tetragonal Na<sub>2</sub>FeGeS<sub>4</sub> (I-4) | r²SCAN | net magnetization 0.25 T
Sc5Ni2 (C2/c) | r²SCAN | d<sub>NN</sub>(Sc–Ni) 2.51 Å
monoclinic LiLu<sub>2</sub>IrO<sub>6</sub> (P2<sub>1</sub>/c) | r²SCAN | heat of formation -2.56 eV atom⁻¹
orthorhombic BaAu<sub>4</sub>Sn (Cmcm) | r²SCAN | barium electric field gradient (V<sub>zz</sub>) -2.25 ×10²¹ V/m² | η of the EFG at Ba 0.39 | absolute value of the nuclear quadrupole coupling constant of barium 12.9 MHz | highest Ba NQR frequency 6.59 MHz
tetragonal LaZn<sub>2</sub>Si<sub>2</sub> (I4/mmm) | r²SCAN | average Bader charge of La 1.43 e | average Bader charge of Zn 0.07 e | average Bader charge of Si -0.78 e
orthorhombic Cd(NO<sub>3</sub>)(OH)·H<sub>2</sub>O (Pbca) | r2SCAN+rVV10 shifted to the HSE06 gap | optical absorption edge at 1 μm⁻¹ (direct transitions only) 5.46 eV | computed onset–gap separation (E<sub>onset</sub> − E<sub>gap</sub>) 0.26 eV | optical absorption edge at 10 μm⁻¹ (direct transitions only) 6.37 eV | direct optical absorption coefficient α at λ = 589 nm 0.00 per μm | theoretical maximum power conversion efficiency of a 0.5 μm thick solar cell from direct absorption 0.0 %
tetragonal TlInCl<sub>4</sub> (I4<sub>1</sub>/amd) | r2SCAN+rVV10 | ⟨V<sub>Bader</sub>⟩(Tl) 30.2 Å3 | ⟨V<sub>Bader</sub>⟩(In) 17.6 Å3 | ⟨V<sub>Bader</sub>⟩(Cl) 35.4 Å3
monoclinic C<sub>5</sub>H<sub>7</sub>AgO<sub>2</sub> (P2<sub>1</sub>/c) | r2SCAN+rVV10 | n(Ag 4d) per atom summed over filled states 9.8 | occupied Ag 4d band center relative to the valence band maximum -2.17 eV | n(H 1s) per atom summed over filled states 0.6 | occupied H 1s band center relative to the valence band maximum -5.41 eV | n(C 2p) per atom summed over filled states 2.7 | occupied C 2p band center relative to the valence band maximum -5.37 eV
SrLa3Mg4 (Pmmm) | r²SCAN | ω<sub>p</sub> 2.38 eV | v<sub>F</sub>,rms 2.80 ×10⁵ m/s | ρ·λ 26.2 ×10⁻¹⁶ Ω m² | smallest intraband plasma frequency 2.17 eV | plasma frequency along the direction where it is highest 2.49 eV | figure of merit ρλ along the optimal transport axis 23.9 ×10⁻¹⁶ Ω m²
hexagonal Ba<sub>2</sub>Zn<sub>2</sub>SnGe (P-6m2) | r²SCAN | bulk elastic modulus 42 GPa
tetragonal Mg<sub>2</sub>InSn (P4/mmm) | r²SCAN | imaginary part of the interband dielectric function at 0.5 eV 22 | imaginary part of the interband dielectric function at 0.75 eV 16 | imaginary part of the interband dielectric function at 1 eV 50 | imaginary part of the interband dielectric function at 1.25 eV 20 | imaginary part of the interband dielectric function at 1.5 eV 13 | imaginary part of the interband dielectric function at 2 eV 23
rhombohedral Pd<sub>3</sub>CuGa<sub>4</sub> (R3) | r²SCAN | mean imaginary part of the interband dielectric function from 800 to 2500 nm 25